Computed values

LiCuIn2Te4 [I-4] by DFT (LDA) => excess enthalpy over a mechanical mixture of I-42d CuInTe2 and I-42d LiInTe2 4.948 meV atom⁻¹, maximum zone-centre vibrational frequency of the computational cell 376.2 cm-1